vdW-DF3-opt1 gives hexagonal AuGa (P6$_3$/mmc) an electronic DOS in a window of about ±0.2 eV centered on the Fermi energy of 0.342 states/eV per atom and a mean Fermi speed of 10.41 10⁵ m/s.
PBEsol+D3(BJ) predicts that Si$_\text{Ga}$ (site 1 of 2) in rhombohedral In$_3$Ga$_2$AlN$_6$ (R3) (substitution level 1/4) (remark: doubtful: it includes the strain energy of another functional's geometry) has an energy of substitution of -0.37 eV.
HSE06 gives orthorhombic Sc$_3$Ru$_2$Co (Cmmm) an electronic DOS in a window of about ±0.2 eV centered on the Fermi energy of 0.461 states/eV per atom.
GGA-PBEsol gives the (100) monoclinic PtNi$_2$ surface (C2/m) (15.4 Å thick layer) an electronic DOS in a window of about ±0.2 eV centered on the Fermi energy of 1.621 states/eV per atom, a DOS spin polarization near E$_F$ of -63.62 % and a max. atomic spin moment m$_s$ of 0.856 Bohr magnetons.
TM gives neutral V$_\text{O}$ (4-fold site) in tetragonal perovskite SrNbO$_3$ (I4/mcm) (supercell size: 40 atoms) an electronic DOS in a window of about ±0.4 eV centered on the Fermi energy of 0.290 states/eV per atom.
r²SCAN gives tetragonal yttrium tantalate (YTaO$_4$) (I4$_1$md) a lattice constant a of 6.918 angstrom, a cell parameter along the c axis of 6.627 angstrom, a ρ$_{calc}$ of 6.992 g/cc, an average nearest-neighbor distance of 2.004 angstrom and a minimum interatomic distance of 1.901 angstrom. Measurements on YTaO4 (phase not stated) find a density of 7.5 g/cm³ (Nb-activated phosphor).
LDA gives Ru$_\text{Al}$ in wurtzite aluminum nitride (substitution level 1/36) a cell spin magnetic moment of 1 Bohr magnetons and a max. atomic spin moment m$_s$ of 0.555 Bohr magnetons.
r²SCAN predicts that the (100) orthorhombic Al$_3$PAsSb surface (C222$_1$) (8.7 Å thick layer) has a surface energy per unit area of 1.23 J/m2.
GGA-PBEsol gives monoclinic Cu$_3$AsS$_3$Se (Cm) an electronic DOS in a window of about ±0.4 eV centered on the Fermi energy of 0.319 states/eV per atom.
sX-LDA gives a (100) slab of InAl$_2$P$_2$As (≈8-Å-thick layer, indices in the ordered crystal's lattice basis) an ionisation energy of 5.83 eV.
PET-OMat-S (machine-learned potential) gives tetragonal TiPdNiAu (I$\bar{4}$m2) a lowest zone-center optical phonon frequency (negative if imaginary) of 141.0 cm^-1.
r²SCAN predicts that a (110) film of Ir2CoZn (about 8 Å thick, with Fe for the outermost Co) (remark: doubtful) has a WF of 5.04 eV.